DFT results

NH3 adsorbed on the hydroxylated anatase TiO2 (001) surface (4.7 terminal OH nm⁻²), coverage 0.78 per nm², reacted: NH4 (with H from the surface, unbound) | r²SCAN+rVV10 (remark: not checked against measurements; the real surface's reconstruction is left out; other products may be lower) | reactive adsorption energy from the gas (negative if exothermic) -0.97 eV
reaction Ta(CH3)3Cl2* + Al* → Ta(CH3)3Cl* + AlCl* on Al-terminated Al3Ta(110) | RPBE//rev-vdW-DF2 (remark: an adsorbed state has a lower form, perhaps behind a barrier; the path may rise further; only an estimate, as no saddle converged) | activation barrier from the separately adsorbed reactants 0.44 eV
breaking of the Hf-O bond by aqueous F⁻ in hafnium silicate modeled as the cluster HfF3-OSi(OH)3, 3 further explicit waters, etchant at 1 mol/L, a path on which the metal first binds the new group | PBE0-D3(BJ)/SMD//B3LYP-D4 (remark: this method missed its lab check; no saddle was found, so a constrained structure stands in for it; includes the metal's uptake of water; the metal may hold too few waters; forms with a further bridge, which can be much lower, were left out) | Gibbs energy of the third transition state relative to the separated reactants (Hf-O breaks, 25 °C) -57.8 kJ/mol
cubic Ge [Fd-3m, No. 227], in shear on (110) along [001], other stresses relaxed | RPBE | true shear stress (at 21% shear strain) 8.86 GPa | true shear stress (at 24.5% shear strain) 9.36 GPa | true shear stress (at 26.3% shear strain) 9.43 GPa | true shear stress (at 28% shear strain) 9.38 GPa | true shear stress (at 29.8% shear strain) 9.20 GPa | true shear stress (at 31.5% shear strain) 8.94 GPa
β-Ga2O3 [C2/m], Mn on Ga's site, charge +1, spin 3/2, on the Ga site with 6 O at a mean 2.00 Å, about Cs symmetry, nucleus: O with 3 Ga at 1.89 to 2.13 Å and 1 Mn at 1.92 Å, 1.92 Å from the atom with the most spin | HSE06 | principal ¹⁷O hyperfine value (smallest in size) -1.62 MHz | principal ¹⁷O hyperfine value (middle in size) -2.08 MHz | principal ¹⁷O hyperfine value (largest in size) 7.25 MHz | core-polarization part of the isotropic ¹⁷O hyperfine coupling -1.91 MHz
a single Al adatom on Ru(0001), with a full layer of H in fcc hollows | r²SCAN+rVV10 (remark: this method missed its lab check on barriers) | hopping diffusion barrier in the easiest direction 0.375 eV
tetragonal Ru2Al3 [I4/mmm, No. 139], off-center substitutional C at the Al site, the 2a Al site | LAK + defect scattering theory (remark: not checked against measurements) | residual resistivity in the dilute limit (averaged over directions) 35.9 μΩ cm per at.%
cubic RuAl [Pm-3m, No. 221], freestanding 1.12-nm-thick (111)-oriented thin film, 13 atomic layers, both faces Al-terminated, 300 K, current along [1-21] | PBEsol on rescaled r²SCAN geometries (remark: not checked against measurements) | ballistic conductance per width 10.7 G₀/nm | ballistic conductance per cross-sectional area 0.743 ×10¹⁵ S/m² | ratio to the bulk's ballistic conductance per area 0.541 | ratio to the bulk's conductivity (at the same constant relaxation time) 0.229
monoclinic Lu4C7 [P21/c, No. 14], r2SCAN structure, axes a < c < b | r²SCAN + Boltzmann transport with a constant relaxation time (remark: this method missed its lab check on Hall coefficients for a constant mean free path; its Fermi surface is small, so slight doping could change this greatly; it has a gap, or nearly one, in some functional, so may be no metal; the mean Hall coefficient's sign depends on the scattering that is assumed; so anisotropic that a polycrystal's value can lie far from the mean) | ordinary weak-field Hall coefficient at 295 K (negative if electron-like) (averaged over directions) -45.3 ×10⁻¹⁰ m³/C
Si(001)-(2×1) surface terminated with hydrogen except at the reaction site, band of the antisymmetric Sn-H stretch of SnH3 bonded to Ge (2 modes per cell) at the reacting site after the step SnH4(g) → SnH3* + H* (at the two atoms of one dimer (bare Ge and bare Ge)), 2.4 nm² cell | rev-vdW-DF2 (remark: the product may have lower forms) | mean length of the stretching bonds 1.725 Å
B–O bond cleavage in BF2-OSi(OH)3 (a borosilicate glass cluster model) by OH⁻ in aqueous solution, 3 further explicit waters, etchant at 1 mol/L, associative path | r²SCAN-D4/SMD//B3LYP-D4 (remark: this method missed its lab check; no saddle was found, so a constrained structure stands in for it) | Gibbs energy of the first transition state relative to the separated reactants (B-O forms and 2 H transfers, 25 °C) -26.4 kJ/mol | Gibbs energy of the second transition state relative to the separated reactants (B-O breaks, 25 °C) -24.2 kJ/mol
gas-phase dissociative ionization e⁻ + CF3CH=CF2 → CF2=CH⁺ + CF3 + 2 e⁻, parent molecule: 1,1,3,3,3-pentafluoropropene | PBE0-D3(BJ)//ωB97X-D3(BJ) (remark: a ground state's spin is unsure) | thermochemical threshold energy at 0 K 14.71 eV
layered hexagonal (held flat) Al0.75Sc0.25N with B on 8.33% of the cation sites, clamped to the wurtzite phase's (0001) plane at 0% biaxial strain, one quasi-random Al32Sc12B4N48 cell | r²SCAN+rVV10 (remark: not checked against measurements) | energy relative to the wurtzite film 207.1 meV per formula unit
unsupported 5-cation-layer slab model of the (110) surface of cubic fluorite CeO2 (Fm-3m), bare | HSE06 on r²SCAN+rVV10 geometries (remark: not checked against measurements) | surface energy (mean of both faces) 1.2 J/m² | energy relative to the bulk cubic (fluorite, Fm-3m) phase 620.7 meV per cation | magnitude of the difference between its faces' vacuum levels 0.00 eV
ZnTe, Hf_{Zn}, in the growth that favours it most, with chemical potentials relative to the elements of -0.92 eV for Hf and -0.06 eV for Zn | r²SCAN+rVV10 with HSE06 band edges (remark: the defect may not keep this charge in a larger cell; not checked against measurements) | formation energy with Fermi level at valence band top (charge -3) 9.69 eV
bare NiAl (110) substrate, F atom (bonded to 2 Al of the surface) of reacted CF2 (split into CF (on Al and Ni) and F (on Al)), coverage 1.08 per nm² | r²SCAN+rVV10 (remark: other products may be lower) | shortest bond length F-Al (to the surface) 1.89 Å | longest bond length F-Al (to the surface) 1.90 Å | height above the adsorbate-free surface's top heavy atom 1.4 Å